Computed values

Calculations on ilmenite-type magnesium metastannate(0001) (space group R-3) (14.1 Å thick) with PBE+D3(BJ) yield an E_vac − E_CBM of 3.16 eV.

With LDA, we obtain for the (11-20) surface of B2NP (space group R3m) (8.7 Å film) an E_vac − E_CBM of 4.90 eV.

Experimentally, SnSe2 (P-3m1) has an electron affinity of 5.18 eV (n-type). With r2SCAN, we obtain for a sheet of 1T-SnSe2 (space group P-3m1) (2 layers) an E_vac − E_CBM of 5.33 eV.

Calculations on copper aluminium ditelluride(110) (space group I-42d) (6.4 Å thick) with PBE+D3(BJ) yield an E_vac − E_CBM of 4.91 eV.